{"compound": "theta-Al₂O₃", "system": "Mg_Al-Hᵢ associate, charge -1, spin 1/2, on the Al site with 6 O at a mean 1.93 Å, about C1 symmetry, nucleus: O with 3 Al at 1.78 to 1.87 Å, 2.25 Å from the atom with the most spin", "method": "r2SCAN on HSE06 geometries", "remark": "this charge is never the stable one; in a test radical the isotropic part was over 25% off the all-electron value", "isotropic ¹⁷O HFCC [MHz]": -43.6, "axial component of the ¹⁷O hyperfine tensor, (A∥ − A_iso)/2 [MHz]": -6.91}
{"compound": "cubic diamond (C)", "system": "Be_C-Mg_C associate, charge 0, spin 1, about C3v symmetry, nucleus: C with 4 C at 1.49 to 1.55 Å, 1.49 Å from the atom with the most spin, mean of 3 alike", "method": "DD-PBE0 on HSE06 geometries", "A_iso(¹³C) [MHz]": -7.57, "axial component b of the carbon-13 hyperfine tensor (A∥ = a + 2b) [MHz]": 0.75, "spin-up minus spin-down electron count in the atom's Voronoi cell [electrons]": -0.002}
{"compound": "amorphous In-Ga-O with In:Ga = 1:5", "system": "O atom (neighbours Ga at 1.84 Å (which has 4 O), Ga at 1.84 Å (4 O), In at 2.26 Å (6 O)), defect-free, quenched sample 3, 1 eV broadening, energy scale calibrated to ZnO's measured peak", "method": "LAK with a full core hole on r2SCAN geometries", "remark": "not checked against measurements; a learned potential made the glass", "O K-edge σ_abs at peak 1 of 2 [Mb]": 1.23, "peak absorption cross section at the oxygen K edge (2nd peak out of 2) [Mb]": 0.92}
{"compound": "reaction Ru(dmbd)(CO)3* → Ru(dmbd)(CO)2* + CO* on Ru(10-15) precovered with 5.9 CO per nm²", "system": "1.69 nm² cell, dmbd: 2,3-dimethylbutadiene", "method": "harmonic transition-state theory on optB88-vdW//rev-vdW-DF2", "remark": "the same calculation in rev-vdW-DF2 missed its lab check on clean surfaces' barriers; any barrier to entering the layer is left out; no saddle, and the path may rise further; may be too fast, as any rise to the separated fragments isn't counted", "log10 of the reactive sticking coefficient at 300 °C, neglecting site blocking by the layer": 0.0}
{"compound": "Ga₂O₃ in the amorphous state", "system": "H atom (neighbours Ga at 1.67 Å (which has 3 O), Ga at 1.97 Å (4 O); nearest O at 2.50 and 2.51 Å) at an O vacancy holding one H (charge 0; as H on metal; the missing O was bonded to 3 Ga; nearest metals Ga at 1.5 Å, Ga at 1.7 Å, Ga at 2.7 Å, Ga at 2.8 Å and Ga at 3.4 Å)", "method": "HSE06 on r2SCAN geometries", "remark": "a learned potential made the glass; this form is never the stable one in HSE06", "site-projected s spin magnetisation (PAW sphere) [electrons]": 0.039}
{"compound": "bixbyite In₂O₃", "space_group": "#206", "system": "Zn_In-V_In associate, on the In site with 6 O neighbours at a mean 2.18 Å and the In site with 6 O neighbours at a mean 2.19 Å, net spin 0 μB at charge -2 and 1 μB at charge -3, in a metastable form at charge -2", "method": "HISS", "remark": "one charge is never the lowest (negative U); a lower electronic state was found; the pair isn't bound at some charges; such values missed their lab check", "reorganization energy in charge state -2, from the optimized geometry of charge state -3 [eV]": 3.44}
{"compound": "pristine monoclinic ZrO₂(1̄11)", "system": "C atom (in C4H9S; bonded to 3 H and C) of reacted BuSH (split into C4H9S (on Zr) and H (on O)), coverage 0.75 per nm²", "method": "HSE06 ΔSCF on r2SCAN+rVV10 geometries", "remark": "its lab check passed, but had no case like this; other products may be lower", "C 1s core-level binding energy (CLBE, from the surface's pre-adsorption vacuum level, aligned to one measured peak) [eV]": 289.90}
{"compound": "antipolar orthorhombic (Pbca) Hf0.5Zr0.5O2 with Sr on 3.12% of the cation sites and W on 3.12% of the cation sites", "system": "stress-free, one quasi-random Hf15Zr15SrWO64 cell", "method": "DFT (LDA)", "remark": "not checked against measurements", "shortest lattice parameter of the pseudocubic cell [angstrom]": 4.980, "intermediate edge length of the pseudocubic cell [angstrom]": 5.029, "max(apc, bpc, cpc) [angstrom]": 5.199}
{"compound": "amorphous Ga-Zn-O with Ga:Zn = 5:1", "system": "O atom (bonded to 3 Ga; 4.00 Å from the defect) at interstitial H (charge -1; as a hydroxyl; nearest metals Zn at 2.3 Å, Ga at 2.3 Å, Ga at 2.4 Å, Ga at 2.7 Å and Ga at 3.0 Å)", "method": "HSE06 on r2SCAN geometries", "remark": "such values missed their lab check; a learned potential made the glass; metals trap two of the electrons; includes a lasting rearrangement of the glass", "C_Q(¹⁷O) [MHz]": 5.82}
{"compound": "aqueous-phase [Ta(C₄H₃O₅)(OH)₃]−", "system": "distorted octahedral, singlet, ligand bound by 1 alcohol O and 2 carboxyl O; ligand, in any protonation state: L-malate", "method": "B3LYP-D4/C-PCM with no outer waters", "Ta–O (ligand alcohol) bond distance [angstrom]": 1.970, "shortest distance from Ta to a coordinated carboxyl O atom [angstrom]": 2.138, "largest distance from Ta to a coordinated carboxyl O atom [angstrom]": 2.156, "shortest Ta–OH bond length [angstrom]": 1.929, "largest Ta–O(hydroxido) bond distance [angstrom]": 1.938}
{"compound": "In-Ga-Zn oxide (amorphous, 2:3:1 metal atomic ratio)", "system": "In atom (bonded to 5 O; 2.86 Å from the defect) at an O vacancy holding one H (charge +1; as H on metal; the missing O was bonded to 2 In, 1 Ga and 1 Zn; nearest metals Ga at 2.1 Å, In at 2.2 Å, Zn at 2.3 Å, In at 2.9 Å and Ga at 3.5 Å)", "method": "DFT-r2SCAN", "remark": "not checked against measurements; a learned potential made the glass; without the cell's charged background, about 0.2 eV higher per unit of positive charge; with the core hole its sign may differ", "initial-state chemical shift of the In 1s binding energy from its mean in the defect-free film [eV]": 0.41, "In 1s binding energy shift in the initial-state approximation, relative to the same atom without the defect [eV]": 0.18}
{"compound": "H abstraction from HCOOH* forming COOH* and H* on Ir(211) functionalized with 1.6 acac per nm²", "system": "1.82 nm² cell, acac: acetylacetonate", "method": "RPBE//rev-vdW-DF2", "remark": "the layer rearranges into a lower form than its reference; the layer has a lower arrangement that the search missed; counts from the reactant's rearranged layer; the top may be too high, as its layer is in a higher form than the reactant's; the search may have missed a lower arrangement of the layer", "forward activation barrier from the adsorbed reactant [eV]": 0.28}
{"compound": "reaction Rh(CH₂CHCH₂)(CO)₂* → Rh(CO)₂* + CH₂CHCH₂* on the Al/Rh termination of RhAl(110) precovered by CH₂CHCH₂ at 2.0 per nm²", "system": "1.01 nm² cell", "method": "rev-vdW-DF2", "remark": "this method missed its lab check on clean surfaces' barriers; the saddle has no imaginary mode on a rigid slab; the saddle is mainly another motion than the bond's breaking", "forward activation barrier from the adsorbed reactant [eV]": 0.69, "apparent activation energy relative to the gas-phase reactant [eV]": -2.13, "difference in gas-referenced transition-state energy between the covered and clean surfaces (covered − clean) [eV]": 0.29}
{"compound": "amorphous Ga-Zn-O with Ga:Zn = 1:2", "system": "Zn atom (bonded to 4 O at 1.93 to 2.07 Å), defect-free, quenched sample 6", "method": "r2SCAN with semicore states", "remark": "such values missed their lab check; a learned potential made the glass", "nuclear quadrupole coupling constant C_Q of ⁶⁷Zn [MHz]": 21.3}
{"compound": "Cu", "space_group": "Fm-3m", "system": "cleavage through a sheet of In on Cu sites in the (111) plane, 6.03 In per nm² or 1 per 3 primitive cells of the plane, neutral cell, cut between atomic planes 2.06 Å apart", "method": "DFT-r2SCAN", "remark": "not checked against measurements", "energy per unit cross-sectional area to cleave into two relaxed surfaces [J m-2]": 1.907}
{"compound": "aqueous oxidation of the SiF-Si back bond at a corner site of an H-capped Si10 cluster modelling silicon (111), by H₂O₂ with HF", "system": "3 further explicit waters, etchant at 1 mol/L, its parts already together, multistep oxidation", "method": "ωB97M-V/SMD//B3LYP-D4", "remark": "this method missed its lab check", "Eel(reactant complex) − Eel(separated reactants) [kJ/mol]": -22.3, "relative electronic energy of TS1 (Si–O formation and H transfer, separated reactants set to zero) [kJ/mol]": 22.2, "Eel(TS2) − Eel(separated reactants) for Si-O bond formation, Si-Si and O-O bond cleavage and H transfer [kJ/mol]": 26.9, "ΔE_elec of the product complex vs. separated reactants [kJ/mol]": -532.5}
{"compound": "HfF₄(100) slab with one more HfF₄ unit", "system": "reaction Hf* + 4 F* + 4 H2(g) → HfH4(g) + 4 HF(g) at the added Hf atom (originally bonded to 6 F), 1.52 nm² cell", "method": "rev-vdW-DF2//r2SCAN+rVV10", "remark": "r2SCAN+rVV10 missed its lab check on which materials etch", "total reaction energy per atom removed [eV]": 10.80}
{"compound": "OH adsorbed on the clean Re(0001) surface", "system": "coverage 0.95 per nm², intact", "method": "r2SCAN+rVV10", "shortest bond length between an O atom of the adsorbate and an Re atom of the surface [angstrom]": 2.15, "largest O-H bond length change upon adsorption [angstrom]": -0.011}
{"compound": "4H-SiC(0001̄) with every top-layer C atom bearing a single H", "system": "etch step (*Si)3CH + OH(g) → (*Si)3C• + H2O(g) (OH• taking H), 0.98 nm² cell", "method": "r2SCAN+rVV10", "remark": "this method missed its lab check on barriers; no saddle was found; on the hexagonally stacked one of this polytype's two terraces; semilocal DFT tends to lower or remove radicals' barriers", "ETS − EIS [eV]": 0.00, "overall activation barrier including product desorption (maximum energy increase from any state to a subsequent one) [eV]": 0.32}
{"compound": "gaseous MoF2Cl4", "system": "name: tetrachlorodifluoromolybdenum", "method": "CCSD(T)//ωB97X-D3(BJ)", "remark": "not checked against measurements", "vertical IP [eV]": 11.26, "adiabatic ionisation potential (AIP) [eV]": 10.33}
{"compound": "clean Ge(001)-(2×1) surface", "system": "band of the bend of GeH bonded to three Ge (2 modes per cell) at the reacting site after the step GeH4(g) → GeH3* + H* (at the two atoms of one dimer (bare Ge and bare Ge)), 2.6 nm² cell", "method": "r2SCAN+rVV10", "remark": "the product may have lower forms", "ω_harm (intensity-weighted mean) [cm^-1]": 559, "harmonic vibrational frequency upon H-to-D isotopic substitution [cm^-1]": 399}
{"compound": "cobalt silicide (CoSi₂)", "space_group": "#225", "system": "randomly distributed Ar_Co substitutional defects, 5.8 per 100 lattice sites, or 17% of the Co sites", "method": "DFT-PBEsol", "remark": "the lattice partly rebuilt itself on relaxing; a cell changed shape, which a film might not allow", "volumetric mass density [g cm⁻³]": 4.41, "ΔV/V0 vs. the defect-free crystal with equal site count (uncertainty ≥ 0.5 percentage points) [%]": 12.2}
{"compound": "In-Ga-Zn oxide (amorphous, 1:3:6 metal atomic ratio)", "system": "O atom (bonded to 1 Ga and 3 Zn at 1.97 to 2.05 Å), defect-free, quenched sample 7", "method": "LAK on r2SCAN geometries", "remark": "such values missed their lab check; a learned potential made the glass", "C_Q(¹⁷O) [MHz]": -2.04}
{"compound": "In-Ga-Zn oxide (amorphous, 10:1:1 metal atomic ratio)", "system": "Zn atom (bonded to 4 O; 3.75 Å from the defect) at interstitial H (charge -1; as H on metal; nearest metals Zn at 1.8 Å, In at 1.9 Å, In at 2.9 Å, In at 3.3 Å and In at 3.4 Å)", "method": "DFT-r2SCAN", "remark": "such values missed their lab check; a learned potential made the glass; the structure isn't a minimum in HSE06; usually not the lowest form at this charge", "nuclear quadrupole coupling constant C_Q of ⁶⁷Zn [MHz]": -19.7, "EFG tensor asymmetry": 0.70}